First-principles data

hcp Co (P63/mmc), Pt on Co's site next to a vacancy of Co, in the lowest form on its migration path by RPBE => local moment of the impurity atom 0.3 Bohr magnetons, defect-induced change in total magnetic moment -2.1 Bohr magnetons
bcc elemental iron, Pd_Fe defect by DFT-PBEsol => local moment of the impurity atom 0.5 Bohr magnetons, defect-induced change in total magnetic moment -0.2 Bohr magnetons